{"formula": "Si: silicon with 1 B and 3 O added, and 1 Si removed, in charge state −1, structure d5ddd0", "xc": "DFT-r2SCAN", "energy from the start [eV]": -0.07}
{"formula": "Bi2(TeO3)3", "sg": "P63/m", "xc": "DFT-r2SCAN", "volume [Å³/atom]": 19.4}